When Mo incorporated on the Ba sublattice in rhombohedral BaTiO3 [R3m] is calculated with DFT-r2SCAN (remark: this charge state isn't settled), the distance from the Mo atom to its nearest neighbour, O (charge +1) is 1.98 Å, the displacement of the Mo atom from the lattice site (charge +1) is 0.92 Å, the distance from the Mo atom to its nearest neighbour, O (charge -2) is 2.01 Å and the displacement of the Mo atom from the lattice site (charge -2) is 1.30 Å.